compound; symmetry; system; theory; result
Na10O3Cl4; I4/mmm, tetragonal; -; r2SCAN meta-GGA; formation energy -1.69 eV per atom
nickel germanide Ni7Ge4; Imm2, orthorhombic; (112) slab, no spin; r2SCAN meta-GGA; surface energy 1.41 J/m²
thallium silver cadmium telluride TlAgCdTe3; Cm, monoclinic; -; r²SCAN+rVV10; volume 34.7 Å³ per atom
silver bismuth sulfide AgBi5S8; F-43m, cubic; (110) slab; r2SCAN meta-GGA; surface energy 0.36 J/m²